Calculated properties

Bi7ILa7O32Y in No. 1, element: Bi by DFT (r2SCAN) -> mean screening shift of the Bi 4f7/2 core level 1.02 eV